First-principles data

Task: estimate the HSE06 result for the point defect Zn_Au in KAuSe (Cmcm) (on 1 of 8 sublattice sites) (remark: doubtful: it includes the strain energy of another functional's geometry).
Answer: substitution energy 1.58 eV